Simulation summary

We ran DFT (PBEsol) on SbSiTa in P4/nmm, no. 129 and found that its ΔHf is -0.38 eV per atom. When Co2MnSe4Zn in P-42m, no. 111 is calculated with DFT (PBEsol) (remark: doubtful), the ΔHf is -0.29 eV per atom. When Cd3STe2 in Cmc2_1, no. 36 is calculated with PET-OMAD-S (machine-learned potential), the ΔHf is -0.45 eV per atom. When W2PtPd3 in Pmm2 is calculated with optB88-vdW, the ΔHf is -0.16 eV per atom.